intermetallic YPb3 (Pm-3m) by r2SCAN (remark: elastically unstable) → density 10.3 g/cm³